Computed values

PBE0-D3(BJ) run on gaseous Ba(MeCp)2 finished: d_min(Ba-C), central atom to ligand = 2.901 Å, maximum Ba-C distance between the central atom and its ligands = 2.950 Å, intrinsic atomic orbital (IAO) charge of the central Ba atom = 1.93 e, central-atom Ba charge from Bader charge analysis = 1.45 e